Simulation summary

With SevenNet-0 (machine-learned potential), we obtain for Ti₂ZnSi (P4/mmm, no. 123) a lowest optical phonon at the zone centre (negative if imaginary) of 124.4 cm⁻¹.

Calculations on Y₃SbSe₂ (Immm, no. 71) with MACE-MPA-0 (machine-learned potential) (remark: without LO-TO splitting) yield a top optical phonon of 190 cm-1.

With DFT (r2SCAN), we obtain for ordered WOI₂.₅Br₁.₅ (P1, no. 1) a calculated band gap of 0.31 eV.

Calculations on LaLu₃Se₄F₄ (Imm2, no. 44) with DFT (PBEsol) yield a volume of 21.7 Å³/atom.